Computed values

ceria (CeO2), (111) facet, film 9.3 angstroms in thickness by r²SCAN → conduction band minimum below the vacuum level 4.40 eV; vs expt.: CeO2 (Fm-3m): electron affinity 4 eV (from conduction band minimum versus vacuum)
InSnI3 [C2/m], (110) surface, 8.6 Å film by r2SCAN-L → conduction band minimum below the vacuum level 3.34 eV
FrScSe2 [P63/mmc], (11-20) facet, film 6.0 angstroms in thickness by N12-SX → conduction band minimum below the vacuum level 1.87 eV
InAlSbAs [P3m1], (11-20) facet, film 13.0 angstroms in thickness by HISS → conduction band minimum below the vacuum level 3.87 eV
Ag2CuPS4 [I-4], (100) facet, film 5.5 angstroms in thickness by HSE03 → conduction band minimum below the vacuum level 3.37 eV
Ag2HgI4 [I-42m], (101) surface, 22.6 Å film by HSE06 → conduction band minimum below the vacuum level 4.09 eV
AgCuF6 [R-3], (11-20) facet, film 7.9 angstroms in thickness by HSE06 → conduction band minimum below the vacuum level 8.89 eV
InGaAs2, (110) film, about 8 Å thick, with Sb for the outermost As by LDA → conduction band minimum below the vacuum level 3.99 eV
VPt3S2Se6 [Pm], ultrathin sheet, 2-layer by HSE12s (remark: doubtful) → conduction band minimum below the vacuum level 5.15 eV
ZrS2 [R-3m], sheet, 5 layers by r2SCAN+D3(BJ) → conduction band minimum below the vacuum level 5.42 eV
SiP [R-3m], sheet, 2 layers by vdW-DF2 → conduction band minimum below the vacuum level 4.20 eV
ordered Sn0.5Ge0.5Se, ultrathin sheet by PBEsol → conduction band minimum below the vacuum level 3.53 eV
CaZnGe [P63/mmc], (11-20) surface, 4.2 Å film by HSE06 → conduction band minimum below the vacuum level 3.04 eV
BaSrCa2Sb2O [I4mm], (100) facet, film 4.8 angstroms in thickness by HSE06 → conduction band minimum below the vacuum level 1.50 eV
Sr3SSe2 [P-3m1], (11-20) facet, film 8.7 angstroms in thickness by HISS → conduction band minimum below the vacuum level 1.85 eV
MgNi3F8 [R-3m], ultrathin sheet, 1 ML by r2SCAN+rVV10 → conduction band minimum below the vacuum level 4.70 eV
Cd2Zn3SSe4 [C2], (100) surface, 4.6 Å film by HISS → conduction band minimum below the vacuum level 4.22 eV
In3Ga2AsSb4 [Imm2], (100) facet, film 6.7 angstroms in thickness by BEEF-vdW → conduction band minimum below the vacuum level 4.61 eV
Sc3NO3 [P21/m], (010) facet, film 6.3 angstroms in thickness by HSE06 → conduction band minimum below the vacuum level 1.87 eV
KCaClBr2 [Cmcm], (110) facet, film 12.1 angstroms in thickness by PBEsol → conduction band minimum below the vacuum level 2.30 eV
ordered Sn0.5Ge0.25Si0.25 [Pm], (010) facet, d_slab = 6.4 Å, hydrogen termination by r²SCAN → conduction band minimum below the vacuum level 3.13 eV
2×2×2 charge-density-wave TiSe2, ultrathin sheet, 2-layer by HSE06+D3(BJ) (remark: doubtful) → conduction band minimum below the vacuum level 5.25 eV
Cd3SeTe2 [Cc], (010) facet, film 6.7 angstroms in thickness by PBEsol → conduction band minimum below the vacuum level 3.88 eV
ordered MgSe0.5Te0.5 [P4/mmm], (110) facet, film 17.1 angstroms in thickness by r²SCAN → conduction band minimum below the vacuum level 3.79 eV
Ti2GeO6 [P42/mnm], (001) surface, 4.4 Å film by HSE06 → conduction band minimum below the vacuum level 3.12 eV
VS2 [Cmce], ultrathin sheet, 2-layer by mBEEF → conduction band minimum below the vacuum level 5.90 eV
Cd2ZnS2Te [Imm2], (100) facet, film 6.2 angstroms in thickness by sX-LDA (remark: doubtful: the cells may differ in a second way, such as a distortion that only some of them made, so their differences needn't come from the stated change) → conduction band minimum below the vacuum level 4.00 eV
Sc2Ge2Se5 [Cm], (010) facet, film 8.2 angstroms in thickness by r²SCAN → conduction band minimum below the vacuum level 3.73 eV
NpI3 [Cmcm], ultrathin sheet, 1 ML by rVV10+SOC → conduction band minimum below the vacuum level 4.46 eV
CaPb4S5 [Immm], (100) surface, 8.3 Å film by LAK → conduction band minimum below the vacuum level 2.64 eV
Cd2Zn3S4Se [Imm2], (100) facet, film 3.9 angstroms in thickness by HISS → conduction band minimum below the vacuum level 3.13 eV
LaOBr [P4/nmm], (101) facet, film 14.3 angstroms in thickness by HSEsol → conduction band minimum below the vacuum level 0.95 eV